| Compound | Symmetry | Method | Remark | Formation energy [eV per atom] |
|---|---|---|---|---|
| ordered Hf0.5Zr0.5N | Fdd2 | LDA | doubtful: it includes the strain energy of another functional's geometry | -2.15 |
| Zr2Nb3N5 | R-3m | PBE | - | -1.27 |
| HgZnSiTe4 | I-4 | PBE | - | -0.19 |
| TiVSi2 | Immm | vdW-DF-cx | doubtful: it includes the strain energy of another functional's geometry | -0.45 |
| IrNiCu2Al4 | Pmmm | PET-OMat-S (machine-learned potential) | - | -0.50 |
| HgCd2S2Se | Imm2 | PW91 | - | -0.55 |
| Ba2ZnSeO6 | Fm-3m | LDA | - | -2.09 |
| LaMnMg2 | P4/mmm | PBE | doubtful: it includes the strain energy of another functional's geometry | 0.15 |